DFT results

## WSi2O6 [C2/c]
r2SCAN+U results
V/N: 12.3 Å3/atom

## rhombohedral Ba2Gd5Sb3Te4 [#166]
r²SCAN results
V/N: 33.6 Å3/atom

## rhombohedral La6WO12 [#148]
r2SCAN+rVV10 results
V/N: 15.9 Å3/atom

## Cd5Zn(SH)S5Cl [Cmc21]
HSE06+D3 results
V/N: 22.0 Å3/atom